DFT results

When rhodium at an interstitial site (Rh<sub>i</sub>) in baddeleyite-type HfO<sub>2</sub> (charge +2, spin 1/2, about Ci symmetry, nucleus: Rh with 4 O at 2.00 to 2.01 Å and 2 Hf at 2.57 Å, part of the defect and with the most spin) is calculated with DD-PBE0 on HSE06 geometries, the site spin magnetisation (Voronoi-cell integration) is 0.808 electrons.